DFT results

## NiAu₂Zn in Fm3̄m
r²SCAN results
DOS at the Fermi level: 0.44 per eV per atom

## Hf₂Pd₂In in P4/mbm
r²SCAN results
In 5p electron count per atom (filled states): 2.5
DOS-weighted average of E − EF over occupied In 5p states: -2.92 eV

## BaLaPt in P3̄m1
r²SCAN+rVV10 results
electric field gradient (EFG) Vzz at barium nuclei: 5.41 ×10²¹ V/m²
barium electric field gradient (EFG) asymmetry parameter: 0.00
size of the Ba NMR quadrupolar coupling CQ: 30.8 MHz
Ba NQR frequency ν_NQR (highest line): 15.4 MHz
electric field gradient (EFG) Vzz at lanthanum nuclei: 3.74 ×10²¹ V/m²
lanthanum electric field gradient (EFG) asymmetry parameter: 0.00

## MgNi₂AsO₆ in P1
r²SCAN+U results
electron effective mass: 6.20 m_e

## Cs₂Ni₃PuF₁₂ in C2/m
r²SCAN+U results
plutonium site moment: 3.52 Bohr magnetons

## AgInHfTe₃ in Cmcm
r²SCAN+rVV10 results
hull distance: 111 meV/atom
cohesive energy of the solid: 3.86 eV atom⁻¹
density: 7.70 g cm⁻³
formation energy with SOC: -0.517 eV atom⁻¹

## inverse spinel cobalt gallate in Imma
r²SCAN+U results
hull distance: 22 meV/atom
density: 6.06 g cm⁻³

## FrFeF₆ in R3̄m
r²SCAN+U results
electric field gradient (EFG) Vzz at francium nuclei: -1.28 ×10²¹ V/m²
francium electric field gradient (EFG) asymmetry parameter: 0.00
electric field gradient (EFG) Vzz at iron nuclei: -0.146 ×10²¹ V/m²
iron electric field gradient (EFG) asymmetry parameter: 0.00
electric field gradient (EFG) Vzz at fluorine nuclei: 19.7 ×10²¹ V/m²
fluorine electric field gradient (EFG) asymmetry parameter: 0.04

## NpTe₂ in P4/nmm
r²SCAN+rVV10 results
Np spin moment magnitude (with SOC): 3.74 Bohr magnetons
total spin magnetization with SOC: 3.87 μB per formula unit

## Y₃InO in C2/c
r²SCAN results
absorption cross section per particle volume (C_abs/V) for a small sphere immersed in water, 400 to 700 nm: 21 μm²/μm³
absorption cross section per particle volume (C_abs/V) for a small sphere immersed in water, 700 to 1350 nm: 6.9 μm²/μm³

## Mg₃CrRh₄ in P4/mmm
r²SCAN results
Cr 3d electron count per atom (filled states): 4.8
DOS-weighted average of E − EF over occupied Cr 3d states: -2.01 eV
Rh 4d electron count per atom (filled states): 8.7
DOS-weighted average of E − EF over occupied Rh 4d states: -2.19 eV

## Sc6Ge2PSe3 in C2/m
r²SCAN results
mean atomic volume: 20.4 Å3/atom

## C₁₂H₆Br₄ in C2/c
r²SCAN+rVV10 results
average Bader volume per C atom: 10.2 Å^3
average Bader volume per H atom: 6.5 Å^3
average Bader volume per Br atom: 36.9 Å^3

## C₇H₁₀O₅ in P2₁
r²SCAN+rVV10 results
average Bader volume per C atom: 6.6 Å^3
average Bader volume per H atom: 5.1 Å^3
average Bader volume per O atom: 15.0 Å^3

## AgAuGa₂Te₄ in I4̄
r²SCAN+rVV10 shifted to the HSE06 gap results
n(E ⊥ c) at 589 nm: 4.24
index of refraction for c-polarized light (589 nm): 4.11

## TaNb₂Au in P4mm
r²SCAN results
average Bader volume per Ta atom: 16.6 Å^3
average Bader volume per Nb atom: 16.2 Å^3
average Bader volume per Au atom: 22.0 Å^3

## CaGe₂NbO₇ in C2
r²SCAN results
conduction-band density-of-states effective mass: 7.8 m_e
CB effective density of states at 300 K: 5.4e+20 cm⁻³
energy distance to the next-lowest conduction band with the same spin orientation: 0.08 eV
energy separation to the opposite-spin conduction band minimum: 0.36 eV
mh*: 13 m_e
density-of-states mass md* for holes: 11 m_e

## MnNi₁₄Zn in Amm2
r²SCAN results
electric field gradient (EFG) Vzz at manganese nuclei: 1.96 ×10²¹ V/m²
manganese electric field gradient (EFG) asymmetry parameter: 0.24
size of the Mn NMR quadrupolar coupling CQ: 15.6 MHz
Mn NQR frequency ν_NQR (highest line): 4.64 MHz
electric field gradient (EFG) Vzz at zinc nuclei: 0.47 ×10²¹ V/m²
zinc electric field gradient (EFG) asymmetry parameter: 0.79

## Rb₃Pm₂DyTe₆ in C2/m
r²SCAN+rVV10 results
closest Dy–Te contact distance: 3.10 Å
closest Pm–Te contact distance: 3.16 Å
closest Rb–Te contact distance: 3.60 Å

## Fr₂SeBr₆ in Fm3̄m
r²SCAN+rVV10 shifted to the HSE06 gap results
RI (long-wavelength limit): 2.28
ε_inf: 5.21
optical constant n at 589 nm: 2.54
Abbe value: 4.8
photon energy at which the direct absorption coefficient reaches 1 μm⁻¹: 2.81 eV
calculated absorption edge offset above Eg: 0.26 eV

## Ca₂Au₄ZnSi₃ in P4̄m2
r²SCAN results
shear modulus G: 31.0 GPa
Young's modulus: 84.3 GPa
Poisson's ratio σ: 0.36
density: 8.85 g cm⁻³
bulk modulus of elasticity: 99.4 GPa
universal anisotropy: 0.43

## Cs₄LiMn₃Br₁₂ in Im3̄m
r²SCAN+U+rVV10 results
mean atoms-in-molecules (AIM) charge on Cs: 0.85 e
mean atoms-in-molecules (AIM) charge on Li: 0.92 e
mean atoms-in-molecules (AIM) charge on Mn: 1.39 e
mean atoms-in-molecules (AIM) charge on Br: -0.71 e

## EuCu₂Ge₂ in I4/mmm
r²SCAN results
Eu 5d projected DOS at the Fermi level (states/eV per Eu atom): 0.36
Eu 4f projected DOS at the Fermi level (states/eV per Eu atom): 1.11
Cu 3d projected DOS at the Fermi level (states/eV per Cu atom): 0.11
Ge 4s projected DOS at the Fermi level (states/eV per Ge atom): 0.038
Ge 4p projected DOS at the Fermi level (states/eV per Ge atom): 0.32

## C16H15CdClN2O2S in P-1
r²SCAN results
r²SCAN bandgap excluding SOC: 1.93 eV

## CaCuAl4 in Cmcm
r²SCAN results
size of the Cu NMR quadrupolar coupling CQ: 4.11 MHz
Cu NQR frequency ν_NQR (highest line): 2.19 MHz

## Tl₃Dy₂ErTe₆ in C2/m
r²SCAN+rVV10 results
electron m* (∥ a): 0.38 m_e
electron effective mass along the b axis: 0.39 m_e
electron effective mass perpendicular to the ab plane: 4.4 m_e

## Sr₂RhPt₃ in R3̄m
r²SCAN results
Sr 4d projected DOS at the Fermi level (states/eV per Sr atom): 0.10
Rh 4d projected DOS at the Fermi level (states/eV per Rh atom): 0.55
Pt 5d projected DOS at the Fermi level (states/eV per Pt atom): 0.33

## HfZrAuIn in P4mm
r²SCAN results
mean atoms-in-molecules (AIM) charge on Hf: 1.17 e
mean atoms-in-molecules (AIM) charge on Zr: 1.13 e
mean atoms-in-molecules (AIM) charge on Au: -1.45 e
mean atoms-in-molecules (AIM) charge on In: -0.86 e

## Sr₂MgPtO₆ in Fm3̄m
r²SCAN results
logarithmic volume derivative of the magnetic moment: 0.59
bulk modulus of elasticity: 141 GPa

## AgAu₆In in Amm2
r²SCAN results
Ag 4d projected DOS at the Fermi level (states/eV per Ag atom): 0.053
Au 5d projected DOS at the Fermi level (states/eV per Au atom): 0.088
In 5s projected DOS at the Fermi level (states/eV per In atom): 0.12
In 5p projected DOS at the Fermi level (states/eV per In atom): 0.45

## TaMnIrAl in F4̄3m, 193Ir Mössbauer parameters
r²SCAN results
iridium isomer shift referenced to metallic iridium: 0.97 mm/s
nuclear quadrupole splitting of Ir: 0.00 mm/s

## K₂PtO₂ in Immm
r²SCAN results
mean atomic volume: 16.4 Å3/atom